DFT results

compound; system; method; Ge-Br distance at the transition state (a bond that the reaction forms) [Å]; Ge-H distance at the transition state (a bond that the reaction forms) [Å]; scissile Br–H bond length in the transition structure [Å]; scissile Ge–Ge bond length in the transition-state geometry [Å]; lower bound on the imaginary frequency of the transition state [cm^-1]
Ge(111), with one Br on each top Ge atom; etch step (*Ge)3GeBr + HBr(g) → (*Ge)2GeBr2 + *GeH (HBr breaking the Ge-Ge back bond), 1.25 nm² cell; r2SCAN+rVV10; 2.45; 1.74; 1.68; 2.99; 469